r2SCAN+rVV10 gives Co2MnSn (110) [Fm-3m]/Fe2B (101) [I4/mcm] a separation work of 3.80 J/m^2, a closest atomic contact across the interface of 2.07 angstrom and a CPD of 0.34 eV.